Formula	Symmetry	System	Functional	Remark	Result
Ga3PAs2	C2221	-	HISS+SOC	-	theoretical bandgap energy 2.05 eV
Nb5Cu4Si4	I4/m	-	GGA-PBEsol	-	density of electronic states g(E) within roughly 0.4 eV on either side of the Fermi level 0.340 states/eV per atom
(001) low-temperature orthorhombic NaCN surface	Pmmn	4.9 Å thick layer	HSE06	-	electron affinity (EA) 1.75 eV
(100) YbFe4Ge2 surface	P42/mnm	7.1 Å thick layer	rMS-RPBEl	4f moments left out	net spin moment 0.88 μ_B/atom